Q: What does DFT-PBEsol give for AsCa2Cl (space group R-3m)?
A: The computed band gap Eg is 1.2 eV.

Q: What does DFT-PBEsol give for LiPt7 (space group Fm-3m)?
A: The computed band gap Eg is 0.0 eV.